DFT results

Task: estimate the harmonic transition-state theory on RPBE//rev-vdW-DF2 result for the surface dissociation step CH3N(C)CH2CH2NCH3* + * → CH3N(C)CH2CH2NCH2* + H* on Al/Ni-terminated NiAl(110).
Answer: lg(k_fwd/s⁻¹) at 200 °C 3.8, lg(k_fwd/s⁻¹) at 300 °C 5.3, lg(k_fwd/s⁻¹) at 400 °C 6.4 and log10(k_rev/s⁻¹) at 300 °C, per site at unit coverages 6.3

Q: What does RPBE//rev-vdW-DF2 give for the reaction H2* + Cl* → HCl* + H* on Mo(110) precovered with 8.9 Cl per nm² (1.12 nm² cell) (remark: not checked against measurements; the layer rearranges into a higher form than its reference, and a lower one may exist)?
A: The reaction energy E_rxn, non-interacting separate adsorbates is -0.24 eV.

Q: What does HSE give for antimony adatom on free-standing single-layer 1T-SnS2 (remark: such values missed their lab check)?
A: The (2+/+) defect level above the top of the valence band is 0.65 eV, the (2+/+) defect level below the bottom of the conduction band is 1.88 eV, the ε(+2/+1) − E_vac is -6.79 eV, the (0/-) defect level above the top of the valence band is 2.55 eV, the (0/-) defect level below the bottom of the conduction band is -0.02 eV and the ε(0/-1) − E_vac is -4.89 eV.

Task: estimate the r²SCAN result for a Zn atom (bonded to 4 O and 1 H; to 4 O without the defect; 1.92 Å from the defect) at interstitial H (charge -1; as H on metal; nearest metals Zn at 1.6 Å, Zn at 1.9 Å, In at 2.5 Å, Zn at 2.7 Å and In at 2.8 Å) in InGaZnO4 (amorphous, quench rate = 3 K/ps) (remark: such values missed their lab check; a learned potential made the glass; usually not the lowest form at this charge; includes a lasting rearrangement of the glass; the sign means little, as η is near 1).
Answer: electric quadrupole interaction constant C_Q(⁶⁷Zn) -11.2 MHz and asymmetry parameter η of the electric field gradient tensor 0.93

Task: estimate the scalar-relativistic r2SCAN result for the isolated neutral As–Mo diatomic system (lowest-energy electronic solution found, head-on encounter, energy as ECM) (remark: not checked against measurements).
Answer: distance of closest approach at 1 eV 1.808 Å, distance of closest approach at 3 eV 1.733 Å, distance of closest approach at 10 eV 1.583 Å, distance of closest approach at 30 eV 1.381 Å, distance of closest approach at 100 eV 1.110 Å and distance of closest approach at 300 eV 0.858 Å

Task: estimate the ωB97M-V/SMD//B3LYP-D4 result for Ge-H oxidation of GeH(GeH3)2-H (Ge cluster model) by Br2(aq) (3 further explicit waters, etchant at 1 mol/L) (remark: this method missed its lab check).
Answer: electronic energy of the pre-reaction complex with respect to the separated reactants -0.3 kJ/mol and electronic energy of the post-reaction complex with respect to the separated reactants -278.3 kJ/mol

Task: estimate the HSE06-D3(BJ)//r2SCAN+rVV10 result for bis(ethylbenzene)molybdenum adsorbed on amorphous Si3N4 with 4.3×10¹⁴ cm⁻² NH2 and 4.3×10¹⁴ cm⁻² NH (slab cell with a surface area of 1.16 nm²) (remark: not checked against measurements; a structure isn't fully relaxed; crowded by its periodic images; one patch of a glass that a learned potential made; the slab has a lower form).
Answer: E_ads of the molecule (negative = bound) -1.17 eV

Q: What does rev-vdW-DF2 give for the reaction CoH(PF3)* → Co(PF3)* + H* on Co(0001) (remark: this method puts whole depositions too far uphill; a ligand is bound by another atom than usual; a bond is so stretched that an adsorbate may be little more than its pieces)?
A: The reaction energy E_rxn, non-interacting separate adsorbates is -0.15 eV.

Task: estimate the RPBE//rev-vdW-DF2 result for the dissociation of adsorbed O3 into adsorbed O2 and O on Ru(0001) at an EtCp precoverage of 1.3 nm⁻² (lateral cell area: 1.59 nm²) (remark: an adsorbed state may be short-lived; only a state on top of the layer, and a chemisorbed one may have been missed; no saddle, as the path falls straight to the products; a reactant or product has no intact minimum; further bonds break past the saddle).
Answer: energy at the proposed path's maximum minus that of the non-interacting adsorbed products 1.67 eV

Task: estimate the rev-vdW-DF2//r2SCAN+rVV10 result for the reaction [C4H10O3Si]H* + MoCl5 → [C4H10O3Si]MoCl4* + HCl at a full inhibitor layer of butyltrihydroxysilane (bound by Si(nBu)(OH)3 → SiC4H11O3* + ½ H2; 5.6 per nm²) on clean TiN (100) facet (slab cell with a surface area of 1.78 nm²) (remark: not checked against measurements; from a constrained structure, not a true saddle).
Answer: transition-state energy referenced to the reactants at infinite separation 4.88 eV

Q: What does HSE give for the La_Al defect in ordered Sc0.125Al0.875N in Cm (ordered-alloy cell, site 2a, N coordination number 4, mean interatomic distance to these N atoms 1.91 Å)?
A: The distance between La and its nearest neighbor N in the +1 charge state is 2.27 Å, the displacement of La from the lattice site in charge state +1 is 0.18 Å, the distance between La and its nearest neighbor N in the 0 charge state is 2.29 Å, the displacement of La from the lattice site in charge state 0 is 0.03 Å, the distance between La and its nearest neighbor N in the -1 charge state is 2.29 Å and the displacement of La from the lattice site in charge state -1 is 0.15 Å.

Task: estimate the ωB97M-V/SMD//B3LYP-D4 result for the first intermediate in the aqueous oxidation of the Ge-Si bond of Ge(SiH3)(OH)2-SiH3 (a cluster model of SiGe) by HO2⁻ (1 further explicit water, etchant at 1 mol/L, multistep oxidation; at this point: with the bond whole).
Answer: Wiberg bond index (WBI) for the Ge-Si bond to the departing group 0.55, intrinsic atomic orbital (IAO) charge on the Ge center 0.60 e and net atomic charge of the leaving Si from IAO population analysis 0.78 e

Task: estimate the HSE result for the Pd_Hf defect in monoclinic HfO2 in P2_1/c (net magnetization 0 μB (q = 0), 1 μB (q = -1)) (remark: from an extrapolated curve; such barriers missed their lab check, and real ones can be far lower).
Answer: classical barrier to electron trapping by the defect in charge state 0, from configuration-coordinate curves 1.02 eV

Task: estimate the r2SCAN+rVV10 result for HF-modified GaN(0001) (1.9 HF adsorbed per nm², top Ga initially 75% OH-capped and 25% H2O-capped) (A = 1.05 nm² per surface cell) (remark: the polar slab has an unscreened field; the starting surface has a lower form).
Answer: mean net atomic charge (Bader) of added H with 1 O neighbors 0.66 e and d(H-O), mean for added H bonded to 1 O 1.034 Å

Task: estimate the B3LYP-D4/C-PCM result for the first transition state in the aqueous cleavage of the Si-C bond of Si(CH2SiH3)(OH)2-CH2SiH3 (a cluster model of SiC or SiCO) by water (helped by H2PO4⁻) (3 further explicit waters, etchant at 1 mol/L, dissociative path; at this point: Si-C breaks and 2 H transfers).
Answer: Si–C distance to the leaving group 1.974 Å and absolute value of the imaginary frequency 858 1/cm

Task: estimate the scalar-relativistic MP2 result for the isolated neutral F–K diatomic system (lowest-energy state found, classical scattering from the repulsive branch, as a function of c.m. collision energy) (remark: not checked against measurements).
Answer: momentum-transport cross section for collisions at 100 eV 2.22 Å², momentum-transport cross section for collisions at 300 eV 1.28 Å², momentum-transport cross section for collisions at 1000 eV 0.595 Å² and momentum-transport cross section for collisions at 3000 eV 0.237 Å²

Task: estimate the ωB97X-D3(BJ) result for gaseous ZrF4(PMe3)⁺ (doublet, cation of: tetrafluoro(trimethylphosphine)zirconium).
Answer: highest F Hirshfeld spin population 0.02 and Hirshfeld spin on the P(CH3)3 fragment 0.88

Task: estimate the PBE0-D3(BJ)//ωB97X-D3(BJ) result for the gas-phase dissociative electron attachment e⁻ + W(OMe)3 → W(OMe)2 + OCH3⁻ (remark: not checked against measurements; a ground state's spin is unsure).
Answer: reaction threshold energy from thermochemistry at 0 K 2.18 eV

Task: estimate the GGA-PBEsol result for S at the Ir(111)/3C-SiC(111) coincidence interface with Si-terminated SiC (one impurity atom per 0.77 nm², near-coincidence match of 4:3 surface cells, in-plane rotation 30°, misfit accommodated by straining SiC 1.9% and 1.9%) (remark: the same calculation in r2SCAN missed its lab check; an idealized interface, with no sites tried inside the SiC; the conductor would break within itself first; includes a transfer of charge that parted faces wouldn't have).
Answer: Rice-Wang change in work of separation per solute atom, solute on the SiC fracture surface (negative if embrittling) -4.00 eV

Q: What does HSE06 on r2SCAN+rVV10 geometries give for magnesium and tin co-doped zinc blende AlN, 12.5 at.% Mg and 12.5 at.% Sn on the cation sublattice (zero stress, one Al36Mg6Sn6N48 special quasirandom structure (SQS)) (remark: not checked against measurements)?
A: The relative energy with respect to the wurtzite phase is 21.7 meV per formula unit.

Task: estimate the RPBE ΔSCF on r2SCAN+rVV10 geometries result for an Al atom (bonded to C) of gaseous methylaluminium (AlMe) (isolated gas-phase molecule) (remark: its lab check passed, but lacked some of these elements; its calibration, in a metal, may not carry over).
Answer: Al 2p3/2 CEBE (vs. vacuum, calibrated to one measured line) 80.80 eV

Q: What does PBEsol ΔSCF on r2SCAN+rVV10 geometries give for a surface Al atom (bonded to 5 O; 2.4 Å below the adsorbate-free surface's top heavy atom) beside intact adsorbed HfCl4 on clean amorphous Al2O3 surface (adsorbed at an areal density of 0.90/nm²) (remark: its lab check passed, but had no case like this; one small patch, and a learned potential made the glass; at best metastable, as a reacted form is lower)?
A: The Al 2p3/2 binding energy shift relative to the substrate peak is 0.30 eV.

Q: What does r2SCAN-D4//ωB97X-D3(BJ) give for the reactant complex of the gas-phase oxidative addition Rh(acac)(CO) + CH3CH2I → Rh(C2H5)(acac)I(CO) (singlet; acac: acetylacetonate) (remark: not checked against measurements)?
A: The enthalpy relative to the separated reactants at 298 K is -121.9 kJ/mol.

Task: estimate the PBE0-D3(BJ)//ωB97X-D3(BJ) result for gaseous CrO2 (name: chromium dioxide) (remark: the double hybrid and the other functionals disagree).
Answer: adiabatic ionization energy 9.90 eV

Task: estimate the rev-vdW-DF2 on r2SCAN+rVV10 geometries result for the reaction Si-CH3 + NH3 → Si-NH2 + CH4 of one molecule with one Si-CH3 bond in porous organosilicate glass (SiCOH) with two methyl groups to three Si (modelled as Si27C18O45H54) (at one 1.84 Å bond picked as typical, with the attacked Si bonded to 3 O and 1 C, and the leaving C to 3 H and 1 Si at angles of 111°, 111° and 112° to the bond) (remark: not checked against measurements; the glass is a bond-switching model).
Answer: insertion energy of the intact molecule from the gas phase to a site beside the bond in the empty glass -0.25 eV

Task: estimate the r2SCAN+rVV10 result for a polar o-phase (Pca21) HfO2 (001) film with 6 layers of metal ions and vacuum on both sides (c as the polar axis, 1×2 supercell of area 52 Å², positive and negative faces capped with 2 OH⁻ and 2 H⁺ respectively, 1 Hf replaced by Si in the cation layer nearest the negative face) (remark: not checked against measurements; includes a lasting rearrangement of the host; sensitive to the arrangement of H; the k-mesh can miss a band edge).
Answer: ionisation potential at the positive polar surface 6.83 eV, IE of the P⁻ face 7.23 eV, electron affinity (positive polarization face) 2.45 eV, electron affinity of the negative polar surface 2.85 eV and calculated bandgap energy (counting any surface states) 4.4 eV

Q: What does HSE06 on r2SCAN geometries give for an O atom (bonded to 2 Ga and 1 Zn; 2.97 Å from the defect) at an O vacancy (charge 0; the missing O was bonded to 2 Ga and 1 Zn; nearest metals Zn at 1.6 Å, Ga at 1.6 Å, Ga at 2.7 Å, Zn at 3.7 Å and Ga at 3.7 Å) in amorphous ternary oxide containing gallium and zinc in a mole ratio of 1 to 1 (remark: such values missed their lab check; a learned potential made the glass)?
A: The ¹⁷O QCC (C_Q) is 6.60 MHz.

Task: estimate the r2SCAN ΔSCF on r2SCAN+rVV10 geometries result for a surface Ir atom (bonded to 9 Ir, and to O of the adsorbate; 1.2 Å below the adsorbate-free surface's top heavy atom) beside intact adsorbed acetic acid on (111) surface of iridium with 25% of its fcc hollows occupied by oxygen in a 2×2 superstructure (adsorbed at an areal density of 0.98/nm²) (remark: at best metastable, as a reacted form is lower).
Answer: BE(Ir 4f7/2) relative to the Fermi edge with single-line experimental calibration 60.52 eV, Ir 4f7/2 binding energy shift relative to the substrate peak -0.28 eV, initial-state component of the Ir 4f7/2 binding energy shift with respect to the substrate line -0.32 eV and final-state (screening) contribution to the Ir 4f7/2 binding energy shift from the substrate line 0.04 eV

Task: estimate the r²SCAN result for an O atom (bonded to 1 Ga and 3 Zn; 3.31 Å from the defect) at an O vacancy (charge +2; the missing O was bonded to 2 In and 1 Zn; nearest metals In at 2.1 Å, In at 2.4 Å, Zn at 2.7 Å, Ga at 3.1 Å and Zn at 3.4 Å) in amorphous In-Ga-Zn oxide (In:Ga:Zn = 2:1:2) (remark: such values missed their lab check; a learned potential made the glass).
Answer: ¹⁷O QCC (C_Q) -1.35 MHz and asymmetry parameter η of the electric field gradient tensor 0.89

Q: What does r2SCAN+rVV10 give for polar orthorhombic HfO2 with Ti substituting for 6.25% of the cations (uniform cation-plane-crossing switching path through Pbcm (oxygen crosses), (111) film, ε_biax = -3%, one quasirandom Hf30Ti2O64 cell)?
A: The average anion displacement relative to the cations is 0.638 Å and the effective charge per anion over the polarisation reversal path is -2.03 e.

Task: estimate the ωB97X-D3(BJ) result for gaseous NbO2F⁺ (doublet, cation of: fluorodioxoniobium).
Answer: shortest distance from the central niobium atom to a ligand oxygen atom 1.657 Å, longest Nb–O distance from the central atom to a ligand 1.837 Å, Nb-F internuclear distance 1.822 Å, narrowest F–Nb–O angle 109 degrees, widest F–Nb–O angle 111 degrees and O-Nb-O bond angle 99 degrees

Task: estimate the r2SCAN+rVV10 result for polar orthorhombic (Pca21) HfO2 with Sn on 6.25% of the cation sites ((001) film at +2% biaxial strain, one quasi-random Hf30Sn2O64 cell, single domain, axis 1 the long one and 3 along the polarization as counted from fluorite) (remark: not checked against measurements).
Answer: d33,eff of a clamped film along the film normal -6.56 pm/V